DFT results

crystal & space group & system & functional & result \\
\hline
half-Heusler RhHfSb & F$\bar{4}$3m, no. 216 & (110) surface, RhHfSb-terminated, with RhHfSb beneath, from the bulk band edges & HSE & VBM depth below vacuum 4.3 eV \\
orthorhombic DyAsTe & Pnma, no. 62 & (102) surface, As-terminated, with Te beneath & r²SCAN & work function 4.5 eV \\